DFT results

1. monoclinic Ir2Sn2SeS (Pc, No. 7), (010)-plane biaxial strain: +2.4%, cell clamped out of plane: PBEsol (remark: doubtful) directionally averaged hole effective mass (harmonic mean) 0.338 m_e
2. trigonal SrAg2C2O6 (P-3, No. 147): LDA (remark: doubtful) directionally averaged hole effective mass (harmonic mean) 2.401 m_e
3. orthorhombic BaGa2B2O7 (Cmcm, No. 63): r2SCAN-L (remark: doubtful) directionally averaged hole effective mass (harmonic mean) 2.534 m_e
4. tetragonal ScAgSe2 (P-42_1m, No. 113): r2SCAN directionally averaged hole effective mass (harmonic mean) 0.486 m_e
5. rhombohedral C5N4 (R3c, No. 161), biaxial ε∥ = +3%, (11-20) plane: rev-vdW-DF2 (remark: doubtful: two programs disagree under rev-vdW-DF2) directionally averaged hole effective mass (harmonic mean) 3.237 m_e
6. monoclinic CaSnSb2O8 (C2/m, No. 12): vdW-DF-cx (remark: doubtful: the gap is so narrow that the bands may be inverted) directionally averaged hole effective mass (harmonic mean) 1.677 m_e
7. hexagonal YHCl2 (P6_3/mmc, No. 194), uniaxial strain ε = +0.5% along [1-100]: GLLB-SC directionally averaged hole effective mass (harmonic mean) 2.975 m_e
8. h-BN (P63/mmc): rev-vdW-DF2 (remark: doubtful) directionally averaged hole effective mass (harmonic mean) 0.971 m_e
9. trigonal Yb2O2S (P-3m1, No. 164): r2SCAN (remark: 4f levels left out) directionally averaged hole effective mass (harmonic mean) 0.909 m_e
10. GeTiO3 (P4mm), at 12 GPa: r2SCAN directionally averaged hole effective mass (harmonic mean) 0.550 m_e
11. cubic Sr6SnO8 (Fm-3m, No. 225): PBEsol directionally averaged hole effective mass (harmonic mean) 1.217 m_e, Hill shear modulus 54.49 GPa, VRH Young's modulus 136.4 GPa, elastic constant C11 174.0 GPa, elastic constant C12 50.15 GPa
12. monoclinic Hg3SbI3 (Pm, No. 6): PBEsol (remark: doubtful: the gap is so narrow that the bands may be inverted) directionally averaged hole effective mass (harmonic mean) 0.057 m_e
13. trigonal Ca3SeTe2 (P-3m1, No. 164), lattice fixed to that of Ca3STe2: r2SCAN directionally averaged hole effective mass (harmonic mean) 0.369 m_e, Hill shear modulus 31.68 GPa, VRH Young's modulus 78.67 GPa, elastic constant C11 90.14 GPa, elastic constant C12 26.95 GPa
14. monoclinic C7H4I2O (P2_1, No. 4): vdW-DF3-opt1 directionally averaged hole effective mass (harmonic mean) 0.964 m_e
15. tetragonal Cd2GeO4 (I4/mmm, No. 139): PBEsol (remark: doubtful) directionally averaged hole effective mass (harmonic mean) 1.665 m_e
16. Ag2YGaGeO6 (C2): r2SCAN directionally averaged hole effective mass (harmonic mean) 1.693 m_e, median optical excitation energy 7.909 eV
17. tetragonal MgIn2SiN4 (I-42m, No. 121), biaxial ε∥ = +2.4%, (001) plane: LAK directionally averaged hole effective mass (harmonic mean) 0.880 m_e
18. tetragonal ZnY2SiN4 (I-42m, No. 121): PBEsol directionally averaged hole effective mass (harmonic mean) 1.346 m_e
19. monoclinic C2HCl5 (P2_1/c, No. 14): rVV10 (remark: doubtful) directionally averaged hole effective mass (harmonic mean) 2.248 m_e
20. tetragonal Mg2SnSiN4 (I-42m, No. 121): EV93 directionally averaged hole effective mass (harmonic mean) 1.455 m_e
21. monoclinic Fr4Mg2Se3O (Cm, No. 8): mTASK (remark: doubtful) directionally averaged hole effective mass (harmonic mean) 3.254 m_e
22. triclinic BaSrAl4O8 (P1, No. 1): PBEsol (remark: doubtful) directionally averaged hole effective mass (harmonic mean) 9.188 m_e
23. C14H18Ag2Cl4N2 (C2/m), -3% biaxial strain in the (001) plane: HISS (remark: doubtful) directionally averaged hole effective mass (harmonic mean) 2.213 m_e
24. cubic Sn3P4 (P-43m, No. 215), biaxial ε∥ = +1.6%, (111) plane: PBEsol directionally averaged hole effective mass (harmonic mean) 0.392 m_e, median optical excitation energy 3.032 eV, E_strain 3.615 meV atom⁻¹, average in-plane stress (tensile positive) 1.562 GPa
25. cubic LiAg3HfTe4 (P-43m, No. 215): r2SCAN directionally averaged hole effective mass (harmonic mean) 0.469 m_e, Hill shear modulus 11.73 GPa, VRH Young's modulus 31.02 GPa, elastic constant C11 46.33 GPa, elastic constant C12 20.45 GPa
26. orthorhombic Al7P3As3Sb (Imm2, No. 44): TM (remark: doubtful) directionally averaged hole effective mass (harmonic mean) 0.401 m_e
27. hexagonal MgY2SnO6 (P-6m2, No. 187): r2SCAN directionally averaged hole effective mass (harmonic mean) 1.832 m_e
28. dimorphite (As4S3), biaxial ε∥ = -0.5%, (001) plane: mBEEF directionally averaged hole effective mass (harmonic mean) 2.285 m_e
29. tetragonal Ba3ZnAs2O (P4/mmm, No. 123), pressurized to 1 GPa: r2SCAN directionally averaged hole effective mass (harmonic mean) 0.326 m_e, median optical excitation energy 4.303 eV
30. CsCu2P (I41/amd): PBEsol (remark: doubtful) directionally averaged hole effective mass (harmonic mean) 0.786 m_e
31. orthorhombic BaPb4S5 (Immm, No. 71): SOGGA (remark: doubtful) directionally averaged hole effective mass (harmonic mean) 0.259 m_e
32. monoclinic Ge6SnSi3C6 (Pm, No. 6): r2SCAN directionally averaged hole effective mass (harmonic mean) 0.412 m_e